- monoclinic ZrO2 with a (001) twin boundary: HSE06 (remark: not checked against measurements; may depend on the cell's size) σGB (grain boundary energy) 0.443 J m⁻²
- pair of neutral O and Ag atoms in vacuum, lowest electronic state obtained, classical binary collision, repulsive part of the potential only, silver on oxygen at rest, incident energy in the lab frame: scalar-relativistic r²SCAN (remark: not checked against measurements) elastic stopping cross section at 774 eV 480 eV Å², elastic stopping cross section at 2323 eV 858 eV Å², elastic stopping cross section at 7742 eV 1460 eV Å², elastic stopping cross section at 23227 eV 2010 eV Å²
- *SiCl3N(CH3)2 → *N(CH3)2 + *SiCl3 on the Si-terminated (111) facet of NiSi2: harmonic transition-state theory on rev-vdW-DF2 (remark: this method missed its lab check on barriers; only an estimate, as no saddle converged; further bonds break past the saddle) log10 of the forward rate coefficient in s⁻¹ at 200 °C 4.2, log10 of the forward rate coefficient in s⁻¹ at 300 °C 5.3, log10 of the forward rate coefficient in s⁻¹ at 400 °C 6.2, log10(k_rev/s⁻¹) at 300 °C, per site at unit coverages -1.7, log10 γ at 300 °C, γ = reaction probability per gas-surface collision -7.2
- Co(0001) with 1.2 Br per nm² on its terrace, etch step *Co + *Br → CoBr(g) (the Co is an adatom, and takes Br from the terrace), 0.84 nm² cell: RPBE//r²SCAN+rVV10 (remark: not checked against measurements; the open-shell product is less sure) ΔE_rxn (to separated products) 2.89 eV
- reaction Ti(Cp)* → Ti(cyclo[CCHCHCHCH])* + H* on Si-terminated C54-TiSi2(111): RPBE//rev-vdW-DF2 (remark: this method puts whole depositions too far uphill) reaction energy for separately adsorbed reactants and products 0.75 eV
- the gas-phase dissociative electron attachment e⁻ + SiCl3(OtBu) → SiCl3 + OtBu⁻: B2GP-PLYP-D3(BJ)//ωB97X-D3(BJ) (remark: not checked against measurements) Eth (thermochemical, 0 K) 3.30 eV
- Mo adatom (single) on Mo(110), top layer Mo_3Ti in composition: r²SCAN+rVV10 (remark: not checked against measurements; the added element's arrangement is assumed) lowest hopping diffusion barrier 1.142 eV
- Au/1H-WS2 free-standing monolayer with two adjacent top-face S monovacancies (one Au atom), adsorption from the upper side, relaxed: r²SCAN+rVV10 net Bader charge of Au -0.27 e, Hirshfeld magnetic moment of Au 0.07 μB, spin moment of the whole cell (N↑ − N↓) 1 μB, r_min(Au–W) 2.69 angstrom